First-principles data

single Si atom on free-standing nanoporous graphene (one hexagon of six C atoms removed, 6 pore-edge atoms substituted by N) by HSE06-D3(BJ) on r2SCAN+rVV10 geometries (remark: barely checked against measurements) → E_ads at the preferred site (vs. isolated atom, > 0 if bound) 5.01 eV
Mo(N(CH3)2) adsorbed on Si-terminated tetragonal MoSi2(112) by optB88-vdW//rev-vdW-DF2 (remark: the same calculation in rev-vdW-DF2 missed its lab check) → ΔE_form (ref. Mo(s), CH₄(g), NH₃(g), H₂(g)) 0.97 eV
HfO₂ [P2₁/c], baddeleyite structure, axes a < b < c, β = 100°, in compression along [010], other stresses relaxed by PBEsol (remark: not checked against measurements; in r2SCAN an instability sets in before the peak) → ideal strength in compression (first peak of true stress vs. strain) 29.0 GPa, engineering compression strain ε_peak corresponding to the peak stress 11 %
B3 AlAs, C(As)–Hᵢ, in its lowest form at each charge by r²SCAN (remark: not checked against measurements) → (0/-2) thermodynamic transition level above the valence band edge 1.39 eV, pressure dependence of the (0/-2) level above EV, d(ET − EV)/dP -34 meV/GPa, shift per unit pressure of the (0/-2) trap depth measured from the conduction band edge, EC − ET 14 meV/GPa
Cl at the Σ3 (112)[1-10] symmetric tilt grain boundary (coherent twin) in bcc Mo, substituting for Mo, 1.37 solute atoms per nm² by r²SCAN → smallest distance between an chlorine atom and any molybdenum atom 2.42 Å, Bader-analysis charge state of the chlorine solute (negative = electrons gained) -0.80 e, Δδn (normal expansion, relative to clean GB) 0.01 Å
gas-phase reaction MoOCl4 + Si(NH2)(OSiH3)3 → Mo(NHSi(OSiH3)3)(OH)Cl4, second reactant: a molecular model of an amino group on oxide; surface modeled: silicon oxynitride by transition-state theory with Eckart tunneling on r2SCAN-D4//ωB97X-D3(BJ) (ωB97X-V for some structures) (remark: not checked against measurements) → log10 k at 100 °C (high-pressure limit, k in cm³ molecule⁻¹ s⁻¹) -32.6, log10 k at 200 °C (high-pressure limit, k in cm³ molecule⁻¹ s⁻¹) -29.4, log10 k at 300 °C (high-pressure limit, k in cm³ molecule⁻¹ s⁻¹) -27.2, log10 k at 400 °C (high-pressure limit, k in cm³ molecule⁻¹ s⁻¹) -25.7
(La + Cl)-doped rutile TiO₂ (8-f.u. cell, 1 Ti replaced with La, 1 O replaced with Cl), lowest arrangement found, stress-free, space group Imm2, the ideal rutile cell's axes a ≤ b, single domain at 0 K and fixed strain by r2SCAN+rVV10 with PBEsol's Born charges and ε∞ (remark: this method missed its lab check; the cell is polar, so this may be a frozen ferroelectric's response; undoped rutile TiO2 comes out much too soft) → smallest eigenvalue of the static dielectric tensor 16.2, principal static dielectric constant ε2 (ε1 ≤ ε2 ≤ ε3) 37.3, maximum static dielectric eigenvalue ε_max 86.1
a-InZnO (In:Zn = 1:2), Zn atom (bonded to 4 O at 1.97 to 2.07 Å), defect-free, quenched sample 1 by r2SCAN with semicore states (remark: such values missed their lab check; a learned potential made the glass) → QCC C_Q for Zn-67 -17.7 MHz
initially bare rutile TiO2(110), after replacing 7.8 O per nm² by 2 F each, removal of one surface atom as TiF4(g), 1.15 nm² cell by r2SCAN+rVV10 (remark: not checked against measurements; a rebuilt layer, which a real surface needn't reach; an upper bound; sensitive to the slab's thickness) → E_removal (easiest site found, any ligands from the surface) 4.04 eV
Si₀.₅Ge₀.₅(100)-(2×1):H (one H bonded to each dimer atom), band of the Si-H stretch of SiH bonded to two Ge and Si (one mode per cell) at the reacting site after the step Si-H* + Hf(NMe2)4 → Si-Hf(NMe2)3* + HNMe2, 1.2 nm² cell by r2SCAN+rVV10 (remark: one random arrangement of the alloy; the product may have lower forms) → harmonic vibrational wavenumber ν̃ 2140 cm^-1, ν_anh (Morse estimate) 2059 cm^-1, harmonic frequency with H replaced by D 1539 cm^-1
CHCCH adsorbed on the N termination of epsilon-TaN(101̄1) by r2SCAN+rVV10//rev-vdW-DF2 (remark: the same calculation in rev-vdW-DF2 missed its lab check) → reaction energy of formation from gaseous CH₄ and gaseous H₂ 2.94 eV
gas-phase reaction Se(OiPr)2 → SeH(OiPr) + Me2CO by transition-state theory on ωB97M(2)//PBE0-D3(BJ) (remark: not checked against measurements) → log10 k_uni (s⁻¹) in the high-pressure limit at 200 °C -12.2, log10 k_uni (s⁻¹) in the high-pressure limit at 300 °C -7.7, log10 k_uni (s⁻¹) in the high-pressure limit at 400 °C -4.5